DFT results

With RPBE//r²SCAN+rVV10, we obtain for tris(tert-butoxy)(hydroxy)silane adsorbed on clean (110) facet of Mo (surface cell area 1.12 nm²) (remark: not checked against measurements; crowded by its periodic images; the adsorbed molecule has a nearly broken bond) an E_ads of the molecule (negative = bound) of 1.44 eV. With transition-state theory on optB88-vdW//r²SCAN+rVV10, we obtain for WCl5 adsorbed on a full inhibitor layer of aniline (bound by aniline + OH* → C6H6N* + H2O; 4.5 per nm²), less one molecule per cell, on amorphous Al2O3 with 7.2 OH per nm² (1.11 nm² cell) (remark: not checked against measurements; one patch of a glass that a learned potential made; the slab has a lower form; with estimated vibrations) an activation energy for molecular desorption from the Arrhenius equation at 400 °C of 0.67 eV, a log10 of the molecular desorption rate constant in s⁻¹ at 250 °C of 10.2, a log10 of the molecular desorption rate constant in s⁻¹ at 400 °C of 11.7 and a log10 of the molecular desorption rate constant in s⁻¹ at 550 °C of 12.6. Calculations on tetrakis(dimethylamido)hafnium adsorbed on a full inhibitor layer of N,N-dimethylaniline (bound by PhNMe2 → C8H10N* + ½ H2; 1.9 per nm²) on bare Ru(0001) (1.57 nm² cell, gas at 10 Pa) with transition-state theory on r²SCAN+rVV10 (remark: not checked against measurements; with estimated vibrations) yield a log10 of the equilibrium fractional coverage by the intact molecule at 250 °C, ignoring reactions of -7.1. Calculations on gaseous GaH2Et (name: ethyldihydridogallium) with binary-encounter-Bethe (BEB) theory on Hartree-Fock orbitals with an ωB97M-V threshold (remark: not checked against measurements) yield a peak total electron-impact ionisation cross-section of 9.52 Å² and an electron impact energy at maximum σ_ion of 72 eV. Calculations on the reaction SnCl4 → SnCl3* + Cl* on Ge(100)-(2×1), with one H on each dimer atom (1.28 nm² cell, gas at 10 Pa) with transition-state theory on rev-vdW-DF2//r²SCAN+rVV10 (remark: this method missed its lab check on sticking probabilities; a lower path may exist; with estimated vibrations) yield a lg(r_net / s⁻¹) per site, competing pathways excluded, T = 150 °C of -11.1, a lg(r_net / s⁻¹) per site, competing pathways excluded, T = 250 °C of -9.0, a lg(r_net / s⁻¹) per site, competing pathways excluded, T = 350 °C of -7.6 and a lg(r_net / s⁻¹) per site, competing pathways excluded, T = 450 °C of -7.7. Calculations on one N2 molecule in HfO2 (amorphous) (transition-state structure in the ring of 4 Hf and 4 O forming one cell's limiting constriction, whose centre lies 1.88 Å from the nearest atom of the undistorted network, shortest contact 2.24 Å from guest N to host O) with r²SCAN+rVV10 (remark: a learned potential made the glass; bonds of the glass change; for the intact gas, which may also react with the glass; a lower path may be missing) yield a highest harmonic normal-mode frequency of the gas species with the glass network fixed of 2310 cm⁻¹, a 2nd highest guest harmonic frequency in the frozen-host approximation of 390 cm⁻¹, a 3rd highest harmonic vibrational wavenumber of the guest in the rigid glass of 310 cm⁻¹, a 4th highest harmonic frequency from the guest-only partial Hessian of 290 cm⁻¹ and a 5th highest harmonic frequency from the guest-only partial Hessian of 230 cm⁻¹. Calculations on the etch step (*Si)3Si(CH3) + HF(g) + H2O(g) → (*Si)2SiF(CH3) + *SiH + H2O(g) (HF breaking the Si-Si back bond, with H2O as the proton's relay) on Si(111), with one CH3 on each top Si atom (1.15 nm² cell) with r²SCAN+rVV10 yield a change Δp in the outward component of the cell's electric dipole moment from the starting surface to the activated complex of 0.01 e Å, a Hirshfeld atomic charge q(F) of the reacting atom at the TS of -0.18 e, a Hirshfeld atomic charge q(O) of the reacting atom at the TS of -0.14 e and a post-reaction outward dipole of the simulation cell minus that of the pre-reaction surface (any gas-phase product excluded) of -0.06 e Å. With ωB97M-V//ωB97X-D3(BJ), we obtain for dissociative electron capture by gaseous AsF5 to give AsF4 + F⁻ (remark: not checked against measurements; unsure, as CCSD(T) disagrees) a thermodynamic threshold energy at 0 K of 0.86 eV. Calculations on fluorine incorporated on the oxygen sublattice in bixbyite indium oxide in Ia-3, no. 206 (ground-state structure at each charge state q) with DFT-r2SCAN (remark: not checked against measurements) yield a relaxation volume in charge state +1 with the Fermi level at the valence band maximum of 2.2 Å³, a V_rel (q = +1, E_F = CBM) of 7.6 Å³, a lowest (most negative or least positive) strain derivative of the formation energy among defect orientations, (001) biaxial tension, charge state +1, Fermi level at the valence band maximum of -28 meV/%, a biaxial strain coefficient of the defect formation energy ((001) plane, tensile positive), highest value over all orientations, charge state +1, Fermi energy at the valence-band edge of -17 meV/%, a dE_f/dε for uniaxial stress ∥ [110] (ε > 0 in tension, q = +1, E_F = E_VBM, min. over orientations) of -18 meV/% and a max. dE_f/dε over orientations (uniaxial stress ∥ [110], tensile ε > 0, q = +1, E_F = E_VBM) of 2 meV/%. Calculations on the gas-phase ion-pair formation e⁻ + Ga(OAc)3 → Ga(OAc)2⁺ + OAc⁻ + e⁻ with ωB97M-V//ωB97X-D3(BJ) (remark: not checked against measurements) yield a thermodynamic threshold energy at 0 K of 7.85 eV. With r²SCAN-D4//ωB97X-D3(BJ), we obtain for the gas-phase dissociative electron attachment e⁻ + SbH2(SiMe3) → SbH(SiMe3)⁻ + H (remark: not checked against measurements) a thermodynamic threshold energy at 0 K of 1.22 eV. With rev-vdW-DF2, we obtain for the reaction Co(iPr-amd)2* → Co(CH3CH(CH3)NC(CH3)NC(CH3)CH3)(iPr-amd)* + H* on Co/Si-terminated CoSi(100) (iPr-amd: N,N'-diisopropylacetamidinate) (remark: this method missed its lab check) an E_a,app (from the gas-phase reactant) of -3.57 eV. Calculations on boron incorporated on the silicon sublattice in 3C-silicon carbide in F-43m, no. 216 (ground-state structure at each charge state q) with DFT-HSE06 (remark: not checked against measurements) yield a formation energy relative to the unstrained crystal at -1.5% hydrostatic volume strain, defect charge 0 of -96 meV, a formation energy relative to the unstrained crystal at +1.5% hydrostatic volume strain, defect charge 0 of 86 meV, a strain-induced change in formation energy of the defect in charge state 0, most favourable orientation, (001) biaxial strain of -2% of -200 meV, a strain-induced change in formation energy of the defect in charge state 0, most favourable orientation, (001) biaxial strain of +2% of 131 meV, an E_form(ε = -1%) − E_form(ε = 0), uniaxial σ ∥ [110], q = 0, lowest-energy orientation of -63 meV and an E_form(ε = +1%) − E_form(ε = 0), uniaxial σ ∥ [110], q = 0, lowest-energy orientation of 14 meV. With r²SCAN+rVV10, we obtain for yttrium- and silicon-doped Pca2_1 HfO2 with the two dopants on 6.25% and 3.12% of the cation sites respectively and 1.56% of the O sites vacant for charge compensation (no applied stress, one SQS realization with cell contents Hf29Y2SiO63) a volume per cation of 33.43 Å³ and an average anion off-centring along the polar direction, relative to the fluorite sites of 0.253 Å. Calculations on an O atom (bonded to 3 In and 1 Zn at 2.04 to 2.23 Å) in amorphous oxide with a metal composition of In:Ga:Zn = 3:2:1 (defect-free quenched configuration #1) with DFT-r2SCAN (remark: such values missed their lab check; a learned potential made the glass) yield an electric quadrupole coupling constant C_Q of the O-17 nucleus of 1.28 MHz and a quadrupolar asymmetry of 0.70. With DFT (LDA), we obtain for a rutile TiO2 supercell (16 formula units) containing 1 oxygen vacancy and 2 Al substituting for Ti (lowest arrangement found, (110) film strained 50% of the way to the lattice of MoO2, space group Cm) (remark: not checked against measurements; the rutile cell can't hold a distortion that may lower it; for one orientation of the dopants) a computed electronic band gap of 1.94 eV. Calculations on S substituting for Mo in an isolated 2H-MoS2 monolayer biaxially stretched by 2% with r²SCAN+rVV10 with spin–orbit coupling (remark: such values missed their lab check) yield a (+1/0) defect level above the top of the valence band of -0.21 eV, a (+1/0) defect level below the bottom of the conduction band of 1.50 eV, a CTL (+1/0) w.r.t. vacuum of -6.22 eV, a (0/-1) defect level above the top of the valence band of 1.18 eV, a (0/-1) defect level below the bottom of the conduction band of 0.11 eV and a CTL (0/-1) w.r.t. vacuum of -4.83 eV. Calculations on gaseous Sn(OtBu)4⁺ (doublet, rearranged, cation of: tetrakis(tert-butoxo)tin) with ωB97X-D3(BJ) yield a shortest d(Sn–O) of 1.907 Å. With transition-state theory on HSE06-D3(BJ)//r²SCAN+rVV10, we obtain for the reaction Ru(CO)3(dmbd·H)* + H2 → RuH(CO)3(dmbd·H)* + H* (with that H on an atom that held the fragment) on amorphous Ta2O5 with 4.7 OH per nm², carrying the product of O-H* + Ru(dmbd)(CO)3 → O-Ru(CO)3(dmbd·H)* (1.27 nm² cell, gas at 10 Pa) (remark: not checked against measurements; one patch of a glass that a learned potential made; the precursor's own reaction is doubtful; the saddle may be that of another motion; the slab has a lower form; with estimated vibrations) a log10 of the rate constant from the adsorbed state in s⁻¹ at 250 °C of 1.2. With r²SCAN with semicore states, we obtain for a Zn atom (bonded to 5 O at 1.97 to 2.16 Å) in amorphous InGaZnO4 of low density (5.24 g/cm³) (defect-free, quenched sample 2) (remark: such values missed their lab check; a learned potential made the glass; the sign means little, as η is near 1) a ⁶⁷Zn quadrupole coupling constant (C_Q) of 19.7 MHz. Calculations on the initial uptake of tricarbonyl(trimethylenemethane)ruthenium after the inhibitor aniline (100 Pa; a full layer wherever it stays) on bare Ru(0001) versus methylated amorphous SiO2 (a model of SiOCH), with 2.8 Si-CH3 and 1.4 OH per nm² (precursor at 10 Pa) with transition-state theory on rev-vdW-DF2//r²SCAN+rVV10 (no better than guessing on published processes) (remark: this method missed its lab check on sticking probabilities; first steps on ideal surfaces, not a film's selectivity; one patch of a glass that a learned potential made; the slab may have a lower form; this approach missed its lab check on selectivity; uptake on Ru(0001) may be too high; uptake on SiOCH is rough) yield a log10[uptake rate on Ru(0001) / uptake rate on SiOCH] at 150 °C of 11.3. Calculations on the reaction N-H* + HfCp(NMe2)3 → N-Hf(C5H5)(NMe2)2* + HNMe2 (HfCp(NMe2)3 = (cyclopentadienyl)tris(dimethylamido)hafnium) at a full inhibitor layer of 2,2,6,6-tetramethyl-3,5-heptanedione (enol) (bound by Hthd + NH2* → C11H19O2* + NH3; 1.7 per nm²) on a-Si3N4 with 4.3 NH2/nm² and 4.3 NH/nm² (in-plane cell area 1.16 nm², pressure of the gas 10 Pa) with transition-state theory on ωB97M-V//r²SCAN+rVV10 (remark: not checked against measurements; from a constrained structure, not a true saddle; its edge-sharing tetrahedra may be unusually reactive; one patch of a glass that a learned potential made; the slab has a lower form; with estimated vibrations) yield an Arrhenius parameter E_a for the rate constant from the adsorbed state at 250 °C of 7.11 eV, a log10 of the rate constant from the adsorbed state in s⁻¹ at 250 °C of -57.5 and a lg of the reactive collision probability at the surface at 250 °C of -69.5. Calculations on an isolated pair of neutral Cr and Sr atoms (lowest electronic state found, relative to the separate atoms) with scalar-relativistic ωB97M-V (remark: not checked against measurements) yield an E_int at R = 0.6 Å of 871.7 eV, an E_int at R = 0.7 Å of 519.1 eV, an E_int at R = 0.8 Å of 310.7 eV, an E_int at R = 0.9 Å of 188.8 eV, an E_int at R = 1 Å of 120.2 eV and an E_int at R = 1.1 Å of 76.79 eV. Calculations on carbon incorporated on the gallium sublattice in zinc-blende gallium arsenide in F-43m, no. 216 (1E20 defects/cc, defect charge -1, free-carrier scattering off) with PBEsol (partly with r²SCAN force constants) + T-matrix and Boltzmann transport (remark: the same calculation in r2SCAN missed its lab check on dopants that give free carriers; from a small supercell, whose images affect the defect strongly; the force constants are rough) yield a mean phonon-defect scattering rate τ⁻¹ at 0.5 THz from the mass perturbation V_M alone of 0.0090 ns⁻¹, a mean phonon-defect scattering rate τ⁻¹ at 1 THz from the mass perturbation V_M alone of 0.16 ns⁻¹, a mean phonon-defect scattering rate τ⁻¹ at 1.5 THz from the mass perturbation V_M alone of 1.2 ns⁻¹, a mean phonon-defect scattering rate τ⁻¹ at 2 THz from the mass perturbation V_M alone of 6.3 ns⁻¹, a mean phonon-defect scattering rate τ⁻¹ at 3 THz from the mass perturbation V_M alone of 37 ns⁻¹ and a mean phonon-defect scattering rate τ⁻¹ at 4 THz from the mass perturbation V_M alone of 8.1 ns⁻¹. With DFT-r2SCAN, we obtain for an O atom (bonded to 2 In and 1 Ga; 3.87 Å from the defect) at an O vacancy (charge +2; the missing O was bonded to 4 In; nearest metals In at 2.2 Å, In at 2.2 Å, In at 2.7 Å, In at 3.4 Å and In at 3.7 Å) in amorphous In-Ga-Zn oxide (In:Ga:Zn = 4:1:1) (remark: such values missed their lab check; a learned potential made the glass; includes a lasting rearrangement of the glass) an electric quadrupole coupling constant C_Q of the O-17 nucleus of 4.08 MHz and a quadrupolar asymmetry of 0.56. With r²SCAN+rVV10 with PBEsol's Born charges and ε∞, we obtain for a coherent, periodic multilayer of rock-salt-type MgO and BeO with layers parallel to (001) (3 and 1 cation planes in turn, stress-free, space group P21, pseudocubic axes a ≤ b, single domain at 0 K and fixed strain) (remark: not checked against measurements; functionals disagree over twofold along one direction; functionals give different space groups; r2SCAN+rVV10 misses the rise in permittivity seen in real (Be,Mg)O films) a smallest eigenvalue of the static dielectric tensor of 8.77, a second-largest principal static dielectric constant of 9.35 and a static dielectric constant ε_s (largest principal component) of 12.3. With optB88-vdW on rev-vdW-DF2 geometries, we obtain for an ordered monolayer of the thiol C12H26S (R-SH → RS* + H*, R = dodecyl, H* on a surface anion) on adsorbate-free anatase TiO2(101) (remark: not checked against measurements; a small difference, which magnifies errors; at one density or more, protons moved, so the layer isn't quite the equation's product) a reaction energy per additional molecule as coverage goes from 2.58 to 3.45 nm⁻² (negative if favourable) of -2.0 eV and a reaction energy per additional molecule as coverage goes from 3.45 to 5.17 nm⁻² (negative if favourable) of -2.1 eV. Calculations on a suspended 0.73 nm diameter [0001]-oriented nanowire of osmium (Os) in P63/mmc, no. 194 (13 atoms/cell, 300 K, I ∥ wire axis) with RPBE on rescaled r²SCAN geometries (remark: not checked against measurements; functionals differ widely on its moments) yield a ballistic quantum conductance at ΔE_F = -0.2 eV of 7.77 G₀, a ballistic quantum conductance at ΔE_F = -0.1 eV of 8.75 G₀, a ballistic quantum conductance at ΔE_F = +0.1 eV of 7.91 G₀ and a ballistic quantum conductance at ΔE_F = +0.2 eV of 7.91 G₀. Calculations on the gas-phase dissociative ionization e⁻ + CaI2 → CaI⁺ + I + 2 e⁻ with PBE0-D3(BJ)//ωB97X-D3(BJ) (remark: not checked against measurements) yield a thermodynamic threshold energy at 0 K of 9.61 eV. With dielectric-dependent range-separated hybrid r²SCAN, we obtain for substitutional Au on the Te site in freestanding 2H-MoTe2 monolayer a favored charge state with the Fermi energy at the gap centre of 0.00 e, an upper end of the range of stable charges of 1 e and a stable charge state, min. of -1 e. Calculations on a surface Al atom (bonded to 3 N, and to Cl of the adsorbate; level with the adsorbate-free surface's top heavy atom; Al-N 1.78 to 1.90 Å, Al-adsorbate Cl 2.36 Å; one of 2 alike) beside intact adsorbed HfCl4 on bare AlN(10-10) (coverage 1.08 per nm²) with PBEsol ΔSCF on r²SCAN+rVV10 geometries (remark: its lab check passed, but had no case like this; its calibration, in a metal, may not carry over) yield an Al 2p3/2 core-level binding energy (CLBE, from the surface's pre-adsorption vacuum level, aligned to one measured peak) of 78.00 eV. Calculations on polar orthorhombic (Pca21) HfO2 with Gd on 6.25% of the cation sites and compensating vacancies on 1.56% of the O sites (one Hf30Gd2O63 quasi-random supercell as a single-domain (111) film, equibiaxial strain of -1%, Voigt axes set with 1 on the long axis and 3 on the polarization vector counted from the fluorite structure) with DFT-r2SCAN (remark: not checked against measurements) yield a piezoelectric tensor component e33 of -1.31 C/m², a piezoelectric tensor component e31 of -1.36 C/m², a piezoelectric tensor component e32 of -1.40 C/m², a piezoelectric tensor component e15 of -0.20 C/m² and a piezoelectric tensor component e24 of 0.63 C/m².